Task: estimate the r²SCAN result for an epsilon-tungsten semicarbide(11-21) slab.
Answer: surface energy 2.5 J/m²

Q: What does r²SCAN give for BeCa2N2 (I4/mmm, No. 139)?
A: The formation energy is -1.1 eV per atom.

Q: What does r2SCAN+U give for LaNiO4 (P-1, No. 2)?
A: The calculated band gap is 1.1 eV.

Task: estimate the r2SCAN+U result for CuF6V (P-1, No. 2).
Answer: largest atomic moment 0.81 μB, magnetisation 0.00 T and lead of parallel spins over the best other order -16 meV per magnetic atom

Q: What does r²SCAN give for CGaTi2 MAX phase?
A: The density is 5.41 g/cm³, the energy above competing phases is -18 meV/atom, the cohesive energy is 5.80 eV/atom and the states at Fermi level is 0.31 per eV per atom.

Q: What does r²SCAN give for cubic quadruple perovskite Mn7O12Sr?
A: The volume is 10 Å³ per atom.

Task: estimate the AFQMC on cohesion (with the RPA's size correction) result for Br3RbSr (Imma, No. 74).
Answer: cohesive energy by AFQMC 3.624 eV per atom and share of the cohesive energy that comes from correlation 23 %

Task: estimate the r²SCAN result for the (113) surface of ErCoIn5 (P4/mmm) (no spin).
Answer: surface energy 0.9 J/m²

Task: estimate the rev-vdW-DF2 result for hafnium triselenide (P21/m, No. 11).
Answer: formation energy -1.0 eV per atom

Q: What does PBEsol+DMFT at 600 K with a fixed double counting give for IrLiNi2 (Cmmm, No. 65)?
A: The magnetic ions' share of the states at the poorer edge of the gap by DMFT, taken as 0 if there is no gap or a wide band sets it is 0.00 %.

Q: What does r²SCAN give for lithium hexafluorostannate (P-31m, No. 162)?
A: The bulk modulus is 67 GPa.

Task: estimate the r2SCAN+U result for AlMoO7V (Pnma, No. 62).
Answer: calculated least direct gap 2.69 eV

Q: What does r2SCAN+rVV10 give for CaPbTe2 (P4/mmm, No. 123)?
A: The shear modulus is 26 GPa and the Young's modulus is 64 GPa.

Task: estimate the r²SCAN result for the (111) surface of FeCo2B (Pnma).
Answer: work function 4.5 eV

Task: estimate the r²SCAN result for CoNd3P2 (Pnma, No. 62).
Answer: density 6.86 g/cm³, energy above competing phases 104 meV/atom and states at Fermi level 0.39 per eV per atom

Task: estimate the r2SCAN+rVV10 result for a BrCu6I5(10-12) slab (P3m1, No. 156).
Answer: surface energy 0.2 J/m²